Simulation summary

Formula	Case	Theory	Remark	Average Bader charge of the cations in cation plane 1 [e]	Average Bader charge of the cations in cation plane 2 [e]	Average Bader charge of the cations in cation plane 3 [e]	Average Bader charge of the cations in cation plane 4 [e]	Average Bader charge of the cations in cation plane 5 [e]	Average Bader charge of the cations in cation plane 6 [e]
shorted capacitor of wurtzite Al0.67Sc0.33N (0001) on Pt(111) and under Nb-ended NbN(111)	8 cation planes thick, ordered alloy with zigzag chains of the rarer cation, fcc Pt and rock-salt NbN strained to fit the film, abrupt single-domain model, polarized away from the top interface, planes counted from the interface that the polarization points away from	r2SCAN+rVV10	not checked against measurements; the top electrode is strained by up to 5.0%	2.20	2.22	2.23	2.23	2.23	2.23